Computed values

harmonic transition-state theory on RPBE//rev-vdW-DF2 run on CH3N* → CH3* + N* on Ru(10-11) finished: log10 of the forward rate constant in s⁻¹ (200 °C) = -4.5, log10 of the forward rate constant in s⁻¹ (300 °C) = -1.3, log10 of the forward rate constant in s⁻¹ (400 °C) = 1.0, log10 of the backward rate constant in s⁻¹ (300 °C, per site at unit coverages) = -2.4
harmonic transition-state theory on r2SCAN+rVV10//rev-vdW-DF2 run on CH3OH* → CH3* + OH* on Mo(110) precovered with 10.7 F atoms/nm², in-plane cell area 1.12 nm² (remark: the same calculation in rev-vdW-DF2 missed its lab check on clean surfaces' barriers; the layer rearranges into a lower form than its reference; the layer has a lower arrangement that the search missed; counts from the reactant's rearranged layer; the top may be too high, as its layer is in a higher form than the reactant's) finished: log10 of the forward rate constant in s⁻¹ (200 °C) = 4.3, log10 of the forward rate constant in s⁻¹ (300 °C) = 6.1, log10 of the forward rate constant in s⁻¹ (400 °C) = 7.4
harmonic transition-state theory on optB88-vdW//rev-vdW-DF2 run on SiF3(ads) → SiF2(ads) + F(ads) on Si-terminated CoSi2(111) (remark: the same calculation in rev-vdW-DF2 missed its lab check on barriers) finished: log10 of the forward rate constant in s⁻¹ (200 °C) = 5.2, log10 of the forward rate constant in s⁻¹ (300 °C) = 6.5, log10 of the forward rate constant in s⁻¹ (400 °C) = 7.4, log10 of the backward rate constant in s⁻¹ (300 °C, per site at unit coverages) = 11.2
harmonic transition-state theory on RPBE//rev-vdW-DF2 run on reaction Mo((CH3)3CN)(NH2)* → Mo((CH3)3CNH)(NH)* on Mo/N-terminated β-Mo2N(001) (remark: the program warned about an electronic state; a much lower path may exist) finished: log10 of the forward rate constant in s⁻¹ (200 °C) = -13.2, log10 of the forward rate constant in s⁻¹ (300 °C) = -8.6, log10 of the forward rate constant in s⁻¹ (400 °C) = -5.3
harmonic transition-state theory on RPBE//rev-vdW-DF2 run on the reaction Rh(C2H4)2(Cp)* + O* → Rh(C2H4)2* + cyclo[CH(O)CHCHCHCH]* on Rh(211) (remark: the barrier may be far too high, as the path may not begin at the reactant's lowest pose; only an estimate, as no saddle converged) finished: log10 of the forward rate constant in s⁻¹ (200 °C, per site at unit coverages) = 8.0, log10 of the forward rate constant in s⁻¹ (300 °C, per site at unit coverages) = 9.0, log10 of the forward rate constant in s⁻¹ (400 °C, per site at unit coverages) = 9.7
harmonic transition-state theory on RPBE//rev-vdW-DF2 run on the reaction HCl* → Cl* + H* on Ni/Si-terminated NiSi(010) (axes b < a < c) (remark: the reactant is unbound in this method, so this means little) finished: log10 of the forward rate constant in s⁻¹ (200 °C) = 10.6, log10 of the forward rate constant in s⁻¹ (300 °C) = 10.8, log10 of the forward rate constant in s⁻¹ (400 °C) = 10.9
harmonic transition-state theory on RPBE//rev-vdW-DF2 run on the reaction Ir(MeCp)(cod)* → Ir(cod)* + (MeCp)* on Ir(211), cod: 1,5-cyclooctadiene finished: log10 of the forward rate constant in s⁻¹ (200 °C) = 10.1, log10 of the forward rate constant in s⁻¹ (300 °C) = 10.6, log10 of the forward rate constant in s⁻¹ (400 °C) = 10.9, log10 of the backward rate constant in s⁻¹ (300 °C, per site at unit coverages) = -8.8, log10 of the reaction probability per collision from the gas (300 °C) = 0.0
harmonic transition-state theory on r2SCAN+rVV10//rev-vdW-DF2 run on reaction Al(MeCp)* → Al* + (MeCp)* on Al/Sc-terminated Al3Sc(111) (remark: the same calculation in rev-vdW-DF2 missed its lab check on barriers; DFT didn't follow the whole path) finished: log10 of the forward rate constant in s⁻¹ (200 °C) = 7.1, log10 of the forward rate constant in s⁻¹ (300 °C) = 7.9, log10 of the forward rate constant in s⁻¹ (400 °C) = 8.4, log10 of the backward rate constant in s⁻¹ (300 °C, per site at unit coverages) = 5.7, log10 of the reaction probability per collision from the gas (300 °C) = 0.0
harmonic transition-state theory on r2SCAN+rVV10//rev-vdW-DF2 run on reaction Ta((CH3)3CN)(N(CH3)2)3(NH2)* → Ta((CH3)3CN)(N(CH3)2)2(NH2)* + N(CH3)2* on N-terminated ε-TaN(10-11) (remark: the same calculation in rev-vdW-DF2 missed its lab check on barriers) finished: log10 of the forward rate constant in s⁻¹ (200 °C) = 4.4, log10 of the forward rate constant in s⁻¹ (300 °C) = 5.7, log10 of the forward rate constant in s⁻¹ (400 °C) = 6.7, log10 of the backward rate constant in s⁻¹ (300 °C, per site at unit coverages) = -7.9
harmonic transition-state theory on rev-vdW-DF2 run on the reaction SiFCH3* → CH3* + SiF* on Si-terminated IrSi(011) (axes b < a < c) (remark: this method missed its lab check on barriers) finished: log10 of the forward rate constant in s⁻¹ (200 °C) = 3.4, log10 of the forward rate constant in s⁻¹ (300 °C) = 5.0, log10 of the forward rate constant in s⁻¹ (400 °C) = 6.2, log10 of the backward rate constant in s⁻¹ (300 °C, per site at unit coverages) = 5.8
harmonic transition-state theory on RPBE//rev-vdW-DF2 run on dissociation of adsorbed SiHCl into adsorbed SiCl and H on Mo/Si-terminated tetragonal MoSi2(110) (remark: the path may rise further; the barrier may be far too high, as the path may not begin at the reactant's lowest pose; only an estimate, as no saddle converged) finished: log10 of the forward rate constant in s⁻¹ (200 °C) = 7.8, log10 of the forward rate constant in s⁻¹ (300 °C) = 8.8, log10 of the forward rate constant in s⁻¹ (400 °C) = 9.5, log10 of the backward rate constant in s⁻¹ (300 °C, per site at unit coverages) = 8.3
harmonic transition-state theory on RPBE//rev-vdW-DF2 run on cleavage of adsorbed SiIOCH(CH2N(CH3)2)(CH3) into surface-bound 1-dimethylamino-2-propoxide and SiI on the silicon-terminated (111) face of NiSi2, dmap: 1-dimethylamino-2-propoxide finished: log10 of the forward rate constant in s⁻¹ (200 °C) = 10.1, log10 of the forward rate constant in s⁻¹ (300 °C) = 10.6, log10 of the forward rate constant in s⁻¹ (400 °C) = 10.9, log10 of the backward rate constant in s⁻¹ (300 °C, per site at unit coverages) = 6.7